(110) Rh3Co7 surface (Amm2, no. 38), 3.9 Å film / DFT-PBEsol / magnetization M: 1.58 μB per atom
CaCuBi, (110) film, about 9 Å thick, with Mg for the outermost Ca / DFT-HSE06 / CBM depth below vacuum: 3.89 eV
Y2PtTe (R-3m, no. 166) / DFT-r2SCAN / calculated band gap: 0.00 eV
(010) ordered BeHg0.5Zn0.5Se2 surface (Cm, no. 8), 5.8 Å film / HISS+SOC / calculated smallest direct gap: 3.078 eV
(110) ordered W0.1Mo0.9 surface (P4/mmm, no. 123), 4.4 Å film / DFT-HSE06 / workfunction: 4.53 eV
Hf2InN (R3m, no. 160), neutral Hf on the In site, 28-atom cell, from the pure elements / r2SCAN+D3(BJ)-ATM / formation energy E_f: 0.80 eV
TlInAl2Po4 (I422, no. 97) / rMS-RPBEl / V/N: 33.1 Å³/atom
(100) BaAg2GaSn surface (P4/nmm, no. 129), 4.7 Å film / DFT-HSE06 / calculated band gap: 0.00 eV
TaNbCrRu (P4mm) / MS-PBEl / calculated band gap: 0.00 eV
cubic niobium-three-tin, Si-on-Sn substitution, 1 in 8 / DFT-r2SCAN / a-axis lattice constant: 5.278 angstrom / mean dopant-site bond length (CN = 12): 2.847 angstrom / volume change per atom: -1.333 %
CdHg2S3 (C2, no. 5), neutral Cu at an interstitial site, 24-atom cell, from the pure elements / OFR2 (remark: doubtful: it includes the strain energy of another functional's geometry) / formation energy E_f: 1.20 eV
cassiterite (tin(IV) oxide), (101) slab, 5.3 Å film / DFT-PBEsol / calculated smallest direct gap: 0.961 eV; vs measured: bulk SnO2 (P42/mnm): band gap 3.47 eV (298 K)
A15 Ti3Pd, Cd-on-Pd substitution, 1 in 8 / DFT-HSE06 / density of electronic states g(E) within roughly 0.4 eV on either side of the Fermi level: 0.829 states/eV per atom
Ta2CrFeRu2 (C2/m, no. 12) / SevenNet-l3i5 (machine-learned potential) / θ_D from elastic constants: 276.8 K
BaYIn2 (P4/mmm, no. 123), Ca-on-Ba substitution, 1 in 8 / r2SCAN+SOC / density of electronic states g(E) within roughly 0.4 eV on either side of the Fermi level: 0.604 states/eV per atom
(100) Co2Ni3Cu2 surface (I4mm, no. 107), 4.9 Å film / DFT-r2SCAN / density of electronic states g(E) within roughly 0.2 eV on either side of the Fermi level: 0.820 states/eV per atom / spin polarisation in the vicinity of the Fermi level: -63.23 % / maximum local spin moment: 2.102 μ_B
MnCoTe2 (P-4m2, no. 115), two-dimensional structure, 2 layers / DFT (LDA) (remark: doubtful) / magnetization M: 0.48 μB per atom
(100) ordered Hg0.2Zn0.8S0.8Se0.2 surface (Imm2, no. 44), 3.9 Å film / DFT-HSE06 / calculated smallest direct gap: 2.989 eV
HfTi7N8 (C2/m) / DFT-HSE06 / density of electronic states g(E) within roughly 0.4 eV on either side of the Fermi level: 0.334 states/eV per atom
(110) Ga2PBi surface (I-42d, no. 122), 4.2 Å film / DFT-PBEsol / E_vac − E_VBM: 4.89 eV
(100) Ni7In3 surface (C2/m, no. 12), 19.5 Å film / r2SCAN+rVV10 / surface energy σ: 1.78 J m⁻²
InAl5P2As4 (Pm, no. 6), Pb-on-In substitution, 1 in 4 / DFT-HSE06 / calculated widest band gap in the vicinity of the Fermi level: 1.207 eV / calculated electronic gap between occupied and empty levels: 0.000 eV
Ta6FeAlGa (P-6, no. 174) / AM05 / density of electronic states g(E) within roughly 0.4 eV on either side of the Fermi level: 0.643 states/eV per atom
MgSc2Ru4Al (P4/mmm, no. 123), neutral Mg vacancy, 32-atom cell, from the pure elements / r2SCAN+D3(BJ)-ATM / formation energy E_f: 3.47 eV